DFT results

r²SCAN+rVV10 predicts that tricarbonyl(trimethylenemethane)ruthenium adsorbed on a full inhibitor layer of aniline (bound by aniline → C6H6N* + H*; 1.7 per nm²), less one molecule per cell, on pristine amorphous HfO2 (1.19 nm² cell) (remark: one patch of a glass that a learned potential made; the reference layer relaxed to a lower form) has a shortest adsorbate–surface O–Hf distance (O of the adsorbate, Hf of the surface) of 2.35 Å, an elevation of the precursor's Ru above the highest non-hydrogen atom of the undisturbed layer of 0.3 Å and a total Bader charge of the adsorbed molecule of 0.00 e.